First-principles data

Br/RuAl(110) with 1.0 Br atoms nm⁻² adsorbed on the originally clean surface, 1.00 nm² surface cell by r²SCAN+rVV10 (remark: r2SCAN+rVV10's magnetism here may be an artefact) → average Bader charge on added Br atoms coordinated to 2 Ru -0.46 e, r(Br-Ru), average bond length for added Br atoms bonded to 2 Ru 2.565 Å
NTi (Fm$\bar{3}$m), unsupported 0.64-nm-thick nanosheet with (100) faces, made, slab of 3 atomic layers, ordered H adlayer (5.6 atoms/nm²) on the top surface, 300 K, transport along [011] by RPBE on rescaled r²SCAN geometries (remark: not checked against measurements) → ballistic conductance per unit width at E − E$_{F}$ = -0.2 eV 7.40 G₀/nm, ballistic conductance per unit width at E − E$_{F}$ = -0.1 eV 7.29 G₀/nm, ballistic conductance per unit width at E − E$_{F}$ = +0.1 eV 7.88 G₀/nm, ballistic conductance per unit width at E − E$_{F}$ = +0.2 eV 9.26 G₀/nm